Simulation summary

At the G₀W₀@r2SCAN level, TiO2(B) (C2/m) shows a one-shot GW band gap of 4.57 eV. In the lab, it shows a band gap of 3.0 eV (TiO2 (B), n-type). At the r2SCAN+rVV10 level, a Zr<sub>2</sub>WTc(111) slab (Fm-3m) shows an E<sub>surf</sub> of 2.60 J/m^2. According to VASP (HSE06), Si(111) with mixed Br/CH<sub>3</sub>/H termination (1/3 ML each) under −2% strain has an ionization potential of 4.95 eV and an E<sub>ea</sub> of 4.00 eV. At the learned potential, on a structure that it relaxed and DFT didn't level, a RuGe(110) slab (Pm-3m) shows a H adsorption energy from a machine-learned potential (structure relaxed with the same potential) of -0.20 eV, an adsorption energy E<sub>ads</sub> of CH<sub>3</sub> (structure optimized and energy computed with a machine-learning interatomic potential) of 0.75 eV and a ΔE<sub>ads</sub>(H) − ΔE<sub>ads</sub>(CH<sub>3</sub>) (MLIP energies, MLIP-relaxed geometry) of -0.95 eV. At the HSE level, Ba<sub>2</sub>CuScO<sub>4</sub> (P4/mmm) shows a computed min. direct gap of 3.53 eV. At the r²SCAN level, Cs<sub>3</sub>TlCl<sub>4</sub> (Im-3m) shows a r2SCAN electronic dielectric constant of 3.25. At the r²SCAN level, Pt<sub>4</sub>Si (I4/mcm) shows a net magnetization of 0.00 μB per atom. At the r²SCAN level, Lu<sub>2</sub>OsIr (Fm-3m) shows a mean atomic volume of 18.4 A^3/atom. At the a fit to the RPA's screening (on r2SCAN's bands) level, NaSnBr3 (R-3) shows an inverse screening length μ of 1.12 Å⁻¹. According to r2SCAN+rVV10, HfWAs<sub>4</sub> (Cm) has a mean atomic volume of 18.1 A^3/atom. At the HSE level, Nd<sub>3</sub>BiO<sub>4</sub>Cl<sub>4</sub> (Pmm2) (remark: 4f levels left out) shows a computed E<sub>g</sub> of 4.93 eV. At the r²SCAN level, ThCo<sub>2</sub>GaGe (I4mm) shows an energy change from FM to the most stable non-FM ordering of -32 meV per magnetic atom.